Calculated properties

formula; case; functional; remark; net GPC (Pt, 100 °C) [atoms/nm²]; net GPC (Pt, 200 °C) [atoms/nm²]
Pt thermal ALD on Pt(111) with Pt(CH₃)₂(CO)₂ as the precursor and O₂ as the co-reactant; doses: 10 Pa for 2 s then 100 Pa for 10 s, with 5 s purges; a mean-field microkinetic model on rev-vdW-DF2 (worse than guessing on published processes); "this model missed its lab check; the model has no sink for the precursor's carbon, so any that stays limits growth; saturation is unsure, as dense layers rebuild the surface; self-limited growth, with solid C favoured"; 0.70; 6.6